{"formula": "NbMoS3Se", "sg": "P3m1", "case": "at 1.5 GPa", "xc": "r2SCAN+D3(BJ)", "change in volume [%]": -2.831}